Computed values

the gas-phase dissociation TaEtCl2 → TaCl2 + C2H5 was studied in B2GP-PLYP-D3(BJ)//ωB97X-D3(BJ) (remark: not checked against measurements; a ground state's spin is unsure), where its 0 K bond dissociation energy equals 2.88 eV.
Heusler Cu<sub>2</sub>TiIn (cell and coordinates from the r²SCAN meta-GGA) was studied in GGA-PBEsol, where its areal ballistic conductance for transport normal to the (001) plane equals 0.566 ×10¹⁵ S/m², its areal ballistic conductance for transport normal to the (110) plane equals 0.601 ×10¹⁵ S/m² and its areal ballistic conductance for transport normal to the (111) plane equals 0.640 ×10¹⁵ S/m².
Within r²SCAN-D4//ωB97X-D3(BJ), gaseous GaH(PH3) (name: hydrido(phosphine)gallium) (remark: not checked against measurements) is found to have a vertical ionization energy of 7.65 eV, an adiabatic ionization potential of 7.19 eV, a VEA of 0.25 eV, an EA_adiab of 0.42 eV and a vertical detachment energy (VDE) of the anion of 0.48 eV.
An O atom (bonded to 3 Ga; 2.45 Å from the defect) at interstitial H (charge +1; as a hydroxyl; nearest metals Ga at 2.4 Å, Ga at 2.7 Å, In at 2.7 Å, Zn at 2.8 Å and Ga at 2.9 Å) in amorphous InGaZnO_x (In/Ga/Zn molar ratio 2/3/1) was studied in LAK on r²SCAN geometries (remark: such values missed their lab check; a learned potential made the glass), where its oxygen-17 quadrupolar coupling C_Q equals 5.04 MHz.
The reaction SiH4(g) → SiH3* + H* (dissociative adsorption) at two neighbouring rebonded atoms at a step's foot (bare Si and bare Si) on clean Si(001)-(2×1) with rebonded SB steps (surface supercell of 4.73 nm²) was studied in transition-state theory on rev-vdW-DF2//r²SCAN+rVV10 (remark: r2SCAN+rVV10 missed its lab check on barriers; the steps were kept buckled, though a level form with spins is lower in some methods), where its log10 of the gas-surface reaction rate in s⁻¹ per free site at a reactant gas pressure of 1 Torr and 400 °C equals 4.3, its log10 of the gas-surface reaction rate in s⁻¹ per free site at a reactant gas pressure of 1 Torr and 600 °C equals 4.0, its log10 of the gas-surface reaction rate in s⁻¹ per free site at a reactant gas pressure of 1 Torr and 800 °C equals 3.9, its log10 of the gas-surface reaction rate in s⁻¹ per free site at a reactant gas pressure of 1 Torr and 1000 °C equals 3.9, its log10 of the surface reaction rate constant in s⁻¹, starting from the adsorbed state, at 400 °C equals 10.5 and its log10 of the surface reaction rate constant in s⁻¹, starting from the adsorbed state, at 600 °C equals 10.8.
The (4 3 -1) surface of Mo in Im-3m (unreconstructed, vicinal to (110)) was studied in r²SCAN+rVV10 on rescaled PBEsol geometries (remark: not checked against measurements), where its surface energy equals 3.56 J/m^2.
a single gas-phase pair of neutral Ba and La atoms (head-on impact, CM-frame energies, lowest electronic state obtained) was studied in scalar-relativistic ωB97M-V (remark: not checked against measurements), where its closest-approach distance at 1000 eV equals 0.751 angstrom and its closest-approach distance at 3000 eV equals 0.538 angstrom.
Within PBEsol ΔSCF on r²SCAN+rVV10 geometries, a Ta atom (in C8H24N4Ta; bonded to 4 N, and to O of the surface) of the adsorbed product of the step Ta(NMe2)5 → Ta(NMe2)4* + NMe2* on pristine am-InGaZnO<sub>4</sub> surface (surface concentration Γ = 0.86 nm⁻²) (remark: not checked against measurements; one small patch, and a learned potential made the glass; the product may have lower forms; less sure for a transition metal in a compound) is found to have a core-level Ta 4f7/2 binding-energy shift (relative to Ta bonded to 5 N in gaseous Ta(NMe2)5) of 1.29 eV.
Migration of the As interstitial in o-HfO<sub>2</sub> in Pca2<sub>1</sub> (path: the lowest for long-range travel along one line, charge -1) was studied in GGA-PBEsol (remark: not checked against measurements), where its diffusion barrier equals 0.56 eV.
Within r²SCAN+rVV10, the reaction B-C + NH3 → B-NH2 + H-C of one molecule with one B-C bond in amorphous Si<sub>28</sub>B<sub>24</sub>N<sub>54</sub>C<sub>8</sub>H<sub>10</sub> cell representing SiBCN with 8 at.% H (at one 1.62 Å bond picked as typical, with the attacked B bonded to 2 N and 1 C, and the leaving C to 3 B and 1 Si at angles of 104°, 113° and 133° to the bond, at the transition state) (remark: the glass is a bond-switching model) is found to have an imaginary frequency (rest of the glass fixed) of 1114 cm-1, a separation between the B under attack and the departing C of 2.71 angstrom, a B–N_mol distance at the attacked B of 1.50 angstrom, a separation between the incoming molecule's N and the transferred H of 1.28 angstrom and a distance of the transferred hydrogen atom from the leaving carbon atom of 1.41 angstrom.
Within r²SCAN+rVV10, the reaction Mn* + 2 Cl* + 2 pyridine(g) → Mn vacancy + MnCl2(py)2(g) (py = pyridine) at a top Mn atom (originally bonded to 5 Cl) on MnCl2(10-14) (1.58 nm² cell) (remark: not checked against measurements) is found to have an overall reaction energy per removed atom of 0.45 eV.
Ru(0001) with adsorbed WCl<sub>5</sub> and no other surface species or termination layer (molecular adsorption, coverage 0.99 nm⁻²) was studied in rev-vdW-DF2 (remark: the same calculation in r2SCAN+rVV10 missed its lab check; at best metastable, as a reacted form is lower in r2SCAN+rVV10), where its binding energy to the surface (negative if bound) equals -4.82 eV.
a wurtzite AlN(0001) film sandwiched between two Mo(110) electrodes under short-circuit boundary conditions (6-cation-layer monodomain film, abrupt interfaces, body-centered cubic molybdenum strained to match) was studied in LDA on r²SCAN+rVV10 geometries (remark: not checked against measurements; the film is so thin that its interfaces distort its middle), where its normal component of the electric field within the film (negative if directed against the polarisation) equals 4.8 MV/cm.
A Li<sub>Mg</sub> center in cubic MgO in Fm-3m was studied in HSE06 hybrid DFT (remark: not checked against measurements), where its free-to-bound emission linewidth at room temperature (electron capture in charge state 0) equals 0.68 eV.
[In(C<sub>3</sub>H<sub>6</sub>NO<sub>3</sub>)(H<sub>2</sub>O)<sub>4</sub>]²⁺ in aqueous solution (octahedral, singlet, ligand bound by 1 amine N and 1 carboxyl O, protonated at alcohol O; ligand, in any protonation state: L-serinate) was studied in B3LYP-D4/C-PCM with no outer waters, where its d(In–O_carboxyl) equals 2.150 angstrom, its distance from the In center to the coordinated amine nitrogen equals 2.239 angstrom, its r<sub>min</sub>(In–O<sub>water</sub>) equals 2.206 angstrom and its d<sub>max</sub>(In–OH2) equals 2.233 angstrom.
An In atom (neighbours O at 2.09, 2.13, 2.15, 2.19, 2.24 and 2.47 Å; nearest metal In at 3.27 Å; 5.08 Å from the defect) at an O vacancy (charge +1; the missing O was bonded to 4 In; nearest metals In at 2.0 Å, In at 2.3 Å, In at 2.4 Å, In at 2.8 Å and In at 4.0 Å) in In<sub>2</sub>O<sub>3</sub> with an amorphous structure was studied in LAK on r²SCAN geometries (remark: not checked against measurements; a learned potential made the glass; it may ionize in a larger cell; the isotropic part lacks core polarization; this form is never the stable one in HSE06), where its isotropic hyperfine constant A<sub>iso</sub> of ¹¹⁵In equals 94.0 MHz, its principal value of A(¹¹⁵In) with the smallest magnitude equals 88.0 MHz, its middle eigenvalue of the In-115 hyperfine matrix (ordered by magnitude) equals 89.0 MHz and its ¹¹⁵In hyperfine coupling tensor principal component (largest in magnitude) equals 103 MHz.
Within HSE06 hybrid DFT, a nearest-neighbor P<sub>Si</sub>–H<sub>i</sub> pair in beta-Si<sub>3</sub>N<sub>4</sub> in P6<sub>3</sub>/m (lowest-energy configuration for each charge state) (remark: not checked against measurements) is found to have a lowest diagonal component of the elastic dipole tensor in its principal axes, for charge state -2 and a Fermi level at the valence band edge (positive if it swells the crystal) of 5.0 eV, an intermediate principal component of the defect elastic dipole in charge state -2, Fermi energy at the valence-band maximum, positive for a defect that expands the host of 11.4 eV and a P<sub>1</sub> in the -2 charge state for E<sub>F</sub> = E<sub>v</sub> (elastic dipole principal values ordered P<sub>1</sub> ≥ P<sub>2</sub> ≥ P<sub>3</sub>, positive for dilatation of the crystal) of 16.2 eV.
An In atom (bonded to 6 O at 2.07 to 2.50 Å) in amorphous indium zinc oxide with an atomic In:Zn ratio of 5:1 (sample 2, generated by quenching, no defect introduced) was studied in r2SCAN meta-GGA (remark: such values missed their lab check, which had only other elements; a learned potential made the glass; the sign means little, as η is near 1), where its ¹¹⁵In nuclear quadrupole coupling constant (C_Q) equals 231 MHz and its EFG asymmetry parameter η equals 0.93.
the hcp Ru(0001) / 3 atomic planes of Ta-terminated WC-type TaN(0001) / hcp Ru(0001) junction (listed from the bottom up, matched at 16:13:16 surface cells, strained by up to 1.4%, each crystal's close-packed rows turned from the last one's by 14° then 14°) was studied in r2SCAN meta-GGA (remark: an idealized interface; a layer is distorted or partly rebuilt; a lower structure may exist), where its net charge per unit area of the bottom Ru from Bader analysis equals -5.4 e/nm², its net sheet charge density of the TaN (Bader partitioning) equals 10.9 e/nm² and its net Bader charge per unit area of the upper Ru equals -5.4 e/nm².
tetragonal PtCd in P4/mmm (cell and coordinates from the r²SCAN meta-GGA) was studied in HSE06 hybrid DFT, where its (ρ₀λ)_a, constant mean free path equals 14.0 ×10⁻¹⁶ Ω m², its resistivity–mean free path product for transport along c, constant-λ approximation equals 9.09 ×10⁻¹⁶ Ω m² and its ρ·λ (constant-MFP model, with ρ taken as 3/Tr σ) equals 11.8 ×10⁻¹⁶ Ω m².
the gas-phase dissociative electron attachment e⁻ + GaBr3(SMe2) → GaBr2(SMe2)⁻ + Br was studied in r²SCAN-D4//ωB97X-D3(BJ) (remark: not checked against measurements), where its thermochemical threshold E<sub>th</sub>(0 K) equals 1.29 eV.
A C atom (in C6H6N; bonded to N and 2 C) of the adsorbed product of the step OH* + aniline → NHPh* + H2O on hydroxyl-covered (0001) face of alpha-Al<sub>2</sub>O<sub>3</sub> bearing 15.3 bridged OH groups per square nanometre (surface concentration Γ = 0.73 nm⁻²) was studied in r²SCAN ΔSCF on r²SCAN+rVV10 geometries (remark: the product may have lower forms), where its carbon 1s ionisation energy referred to the adsorbate-free surface's vacuum level after calibration against a single measured line equals 289.61 eV.
Within HSE06-D3(BJ)//r²SCAN+rVV10, the reaction Cu* + 2 Cl* + 2 Hacac(g) → Cu vacancy + Cu(acac)2(g) + 2 HCl(g) at a top Cu atom (originally bonded to 4 Cl) on CuCl<sub>2</sub>(001) slab (cell area 1.67 nm²) (remark: r2SCAN+rVV10 missed its lab check on which materials etch; a lower magnetic state may exist; its electronic state is in doubt) is found to have an overall reaction energy per removed atom of 3.35 eV.
interstitial O in non-crystalline In-Zn oxide of metal ratio In:Zn = 2:1 (site where it relaxes to a peroxide ion in the 0 charge state, with one O coordinated to In at 2.11 and 2.23 Å and the other to Zn at 1.97 Å and In at 2.20 Å) was studied in DD-PBE0 (remark: a learned potential made the glass; not checked against measurements, and a related check on crystals missed; one site in one model), where its charge-state transition level (0/2-) under the CBM equals 0.64 eV and its charge-state transition level (0/2-) referenced to the VBM equals 1.97 eV.